DFT results

RPBE on r2SCAN geometries predicts that Ge at an Mo site in a-MoN (averaged over the different sites) (remark: not checked against measurements; a learned potential made the glass; other atoms move most in some hops; some hops end in hardly any well; sites were chosen for an easy hop of the host's atom) has a hopping barrier to a neighbouring vacant Mo site of 0.47 eV and a Q − Q_self for the vacancy hop, with Mo as the self-diffusing atom (barrier difference less binding) of -1.29 eV.